First-principles data

r2SCAN and r2SCAN+rVV10 predicts that orthorhombic HgCdTe2 (#60) has an electronic part of the relative permittivity (ε_el) of 8.83, an ionic contribution to the dielectric constant of 5.36, a refr. index of 2.97, a double refraction of 0.341, an optical reflectivity at photon energies below E_g of 0.246 and an electronic polarizability of 22.9 Å³ per formula unit. DFT-HSE06 gives tetragonal Ga2Se5 (#87) an electronic part of the relative permittivity (ε_el) of 9.40, a refr. index of 3.07, a double refraction of 0.608, an optical reflectivity at photon energies below E_g of 0.258 and an electronic polarizability of 30.0 Å³ per formula unit. DFT-r2SCAN gives orthorhombic BaMgTaN3 (#63) an electronic part of the relative permittivity (ε_el) of 6.45, an ionic contribution to the dielectric constant of 18.9, a refr. index of 2.54, a double refraction of 0.238, an optical reflectivity at photon energies below E_g of 0.189 and an electronic polarizability of 13.5 Å³ per formula unit. DFT-r2SCAN gives hexagonal Yb4OCl6 (#186) an electronic part of the relative permittivity (ε_el) of 4.21, an ionic contribution to the dielectric constant of 5.52, a refr. index of 2.05, a double refraction of 0.057, an optical reflectivity at photon energies below E_g of 0.119 and an electronic polarizability of 29.8 Å³ per formula unit. DFT-HSE06 predicts that tetragonal Ga2TeSe2 (#109) has an electronic part of the relative permittivity (ε_el) of 6.24, a refr. index of 2.50, a double refraction of 0.082, an optical reflectivity at photon energies below E_g of 0.183 and an electronic polarizability of 21.5 Å³ per formula unit. r2SCAN and r2SCAN+rVV10 predicts that monoclinic Sr2CaAl2As4 (#12) has an electronic part of the relative permittivity (ε_el) of 9.00, an ionic contribution to the dielectric constant of 7.79, a refr. index of 3.00, a double refraction of 0.230, an optical reflectivity at photon energies below E_g of 0.250 and an electronic polarizability of 39.0 Å³ per formula unit. r2SCAN and PBEsol+U predicts that monoclinic AgPd(SO4)2 (#12) has an electronic part of the relative permittivity (ε_el) of 10.6, an ionic contribution to the dielectric constant of 4.69, a refr. index of 3.26, a double refraction of 1.918, an optical reflectivity at photon energies below E_g of 0.282 and an electronic polarizability of 28.1 Å³ per formula unit. DFT-r2SCAN gives orthorhombic SrAlO(BO3) (#56) an electronic part of the relative permittivity (ε_el) of 2.68, an ionic contribution to the dielectric constant of 5.17, a refr. index of 1.64, a double refraction of 0.028, an optical reflectivity at photon energies below E_g of 0.058 and an electronic polarizability of 7.87 Å³ per formula unit. DFT-HSE06 predicts that rhombohedral Lu6WO12 (#148) has an electronic part of the relative permittivity (ε_el) of 4.06, a refr. index of 2.02, a double refraction of 0.043, an optical reflectivity at photon energies below E_g of 0.114 and an electronic polarizability of 29.3 Å³ per formula unit. DFT-r2SCAN gives monoclinic FePSe (#14) an electronic part of the relative permittivity (ε_el) of 22.1, an ionic contribution to the dielectric constant of 10.3, a refr. index of 4.70, a double refraction of 0.126, an optical reflectivity at photon energies below E_g of 0.421 and an electronic polarizability of 9.05 Å³ per formula unit. DFT-HSE06 predicts that orthorhombic HoSeF (#62) has an electronic part of the relative permittivity (ε_el) of 4.58, a refr. index of 2.14, a double refraction of 0.183, an optical reflectivity at photon energies below E_g of 0.132 and an electronic polarizability of 8.18 Å³ per formula unit. DFT-HSE06 predicts that rhombohedral ZnBeS2 (#160) has an electronic part of the relative permittivity (ε_el) of 5.03, a refr. index of 2.24, a double refraction of 0.021, an optical reflectivity at photon energies below E_g of 0.147 and an electronic polarizability of 9.30 Å³ per formula unit.